Relaxed structures from a DFT study of the aqueous oxidation of the Si-H bond of SiH2(CH3)-H (a cluster model of hydrogen-rich SiC or SiCO) by H2O2; 3 further explicit waters

They can include metastable forms and fragments. Learned potentials proposed many of the starting structures.

The reactants' complex (1 C, 14 H, 5 O and 1 Si atoms, singlet), relaxed in B3LYP-D4 in a continuum of water:
21
pbc="F F F"
C 0.414 -1.37 1.401
Si -1.42 -1.456 1.746
H -2.094 -2.43 0.847
O -1.118 -0.541 -2.104
O -1.53 0.793 -2.475
O 1.549 -0.142 -2.15
O 1.691 1.587 0.023
O -1.031 2.124 -0.187
H 0.597 -1.093 0.352
H 0.89 -2.345 1.592
H 0.895 -0.618 2.047
H -1.682 -1.875 3.15
H -2.069 -0.131 1.548
H -0.124 -0.477 -2.145
H 1.949 1.154 0.853
H -1.405 1.302 -1.625
H 2.074 -0.935 -1.962
H 1.688 0.447 -1.373
H 2.274 2.359 -0.052
H -0.071 1.956 -0.042
H -1.476 1.691 0.557

The products' complex (1 C, 14 H, 5 O and 1 Si atoms, singlet), relaxed in B3LYP-D4 in a continuum of water:
21
pbc="F F F"
C 0.286 0.069 2.096
Si -1.301 0.923 1.636
H -0.269 1.735 -0.987
O -1.53 0.978 -0.013
O 0.524 2.085 -1.461
O 0.881 -2.211 -0.991
O 2.351 0.089 -1.031
O -1.685 -1.372 -1.257
H 0.29 -0.97 1.727
H 1.153 0.594 1.665
H 0.403 0.046 3.192
H -2.456 0.232 2.272
H -1.296 2.341 2.073
H -1.628 0.098 -0.481
H 1.715 0.83 -1.2
H 1.437 -1.389 -1.016
H 1.198 -2.753 -1.729
H 2.693 0.255 -0.14
H 0.253 2.161 -2.389
H -0.765 -1.74 -1.177
H -2.254 -2.003 -0.79

An intermediate (1 C, 14 H, 5 O and 1 Si atoms, singlet), relaxed in B3LYP-D4 in a continuum of water:
21
pbc="F F F"
C 0.686 0.992 -2.346
Si 1.947 -0.214 -1.628
H 1.728 -1.667 -1.921
O 0.731 -0.619 0.015
O -0.509 -1.29 -0.367
O -1.811 -1.668 1.774
O -0.095 1.635 1.103
O -1.986 0.635 2.632
H 1.051 2.024 -2.2
H -0.312 0.913 -1.89
H 0.59 0.834 -3.433
H 2.777 0.201 -0.45
H 3.057 0.003 -2.682
H 0.225 0.79 0.652
H -1.259 -1.572 0.9
H -1.305 -2.233 2.385
H -1.894 -0.674 2.212
H -0.426 2.198 0.387
H -0.198 -2.114 -0.789
H -1.277 1.105 2.088
H -1.718 0.721 3.561
